C1 Ti1 V1 (P4/nmm, #129) by MACE-MPA-0 (machine-learned potential) -> elastic constant C44 130.2 GPa, Poisson's ratio (Hill) 0.254, polycrystalline P-wave velocity 8.939 km s⁻¹, transverse acoustic velocity vT in polycrystalline form 5.130 km s⁻¹, Debye temperature (elastic) 750.6 K
Cs1 Lu1 O2 (P6_3/mmc, #194) by MACE-MPA-0 (machine-learned potential) -> elastic constant C44 31.31 GPa, Poisson's ratio (Hill) 0.265, polycrystalline P-wave velocity 4.447 km s⁻¹, transverse acoustic velocity vT in polycrystalline form 2.514 km s⁻¹, Debye temperature (elastic) 318.1 K
hexagonal diamond Si (P63/mmc) by PBEsol -> elastic constant C44 47.19 GPa, Poisson's ratio (Hill) 0.234, polycrystalline P-wave velocity 8.670 km s⁻¹, transverse acoustic velocity vT in polycrystalline form 5.109 km s⁻¹, Debye temperature (elastic) 620.5 K; vs expt.: Si (Fd-3m): longitudinal speed of sound 9 km/s (anisotropic), transverse speed of sound 5.35 km/s (298 K, isotropic average from elastic moduli); Si (cubic, Fd-3m): Poisson's ratio 0.28; Si (diamond, Fd-3m): Debye temperature 640 K (300 K)
C1 Ge3 Si8 (P3m1, #156) by PET-OMAD-S (machine-learned potential) -> elastic constant C44 44.00 GPa, Poisson's ratio (Hill) 0.272, empirically predicted hardness HV 7.286 GPa, polycrystalline P-wave velocity 6.795 km s⁻¹, transverse acoustic velocity vT in polycrystalline form 3.805 km s⁻¹, Debye temperature (elastic) 473.6 K